Task: estimate the HSE06 result for the (010) surface of SrCa3Sn2 in Pmc21 (ending in Sr over Sn, from the bulk band edges).
Answer: EA 1.92 eV

Q: What does r²SCAN with HSE06 band edges give for F_O in Ba(NO3)Cl in Pnma, #62 (defect on 8d at 0.07, 0.55, 0.35, atomic chemical potentials from the phases the material would decompose to) (remark: further charges may be stable)?
A: The formation energy (EF = Eg/2) is 2.07 eV.

Q: What does HSE06 give for C8H8O4Zn in P-1?
A: The theoretical monolayer bandgap Eg is 5.70 eV.

Task: estimate the r²SCAN result for the (11-20) surface of Ba2Mg12Sn7 in P-3 (ending in half a plane of Ba2Sn over Mg).
Answer: half the trace of the surface stress tensor (tensile positive) 0.5 N/m